Li$_{3}$IrPd (R$\bar{3}$m) by r2SCAN => D$_{calc}$ 7.81 g/cm^3, signed distance to the hull of all other phases (positive above) 72 meV per atom, atomization energy per atom 3.46 eV per atom, Fermi-level density of states 0.27 per eV per atom
Zn$_{2}$Te (Fm$\bar{3}$m) by r2SCAN+rVV10 => planar-surface α$_{s}$ 32 %, −ε′/ε″ (633 nm) 0.37, optical reflectance for 633 nm light 68 %, light transmittance τ$_{v}$ of a layer of thickness 10 nm under daylight illumination 17 %, ΔR between polarizations at 633 nm 0 points